First-principles data

At the r2SCAN level, Sc3SnB (space group Pm-3m) shows a shear modulus of 75 GPa and a Young's modulus of 175 GPa.

At the r2SCAN+rVV10 level, Ca2Cu (space group Pnma, orthorhombic) shows a shear modulus of 13 GPa and a Young's modulus of 33 GPa.

At the r2SCAN level, Ba4Mo3O10 (space group P21) shows a shear modulus of 45 GPa and a Young's modulus of 118 GPa.

At the r2SCAN level, MnO2 (manganese(IV) oxide) (space group Fd-3m, cubic) shows a shear modulus of 74 GPa and a Young's modulus of 183 GPa.

According to r2SCAN, Mg4PdGa (space group F-43m) has a shear modulus of 27 GPa and a Young's modulus of 70 GPa.

At the r2SCAN level, YFe2Al (space group Pmma, orthorhombic) shows a shear modulus of 55 GPa and a Young's modulus of 137 GPa.

According to r2SCAN, Nb3Be3B (space group Fd-3m, cubic) has a shear modulus of 67 GPa and a Young's modulus of 176 GPa.

According to r2SCAN, TiMnSn4 (space group P6222) has a shear modulus of 34 GPa and a Young's modulus of 88 GPa.